1. rhombohedral HfInTe2 in R-3m, keeping the HfInSe2 lattice: SCAN density of states within about 0.2 eV of the Fermi energy 0.435 states/eV per atom, average Fermi velocity 7.094 10⁵ m/s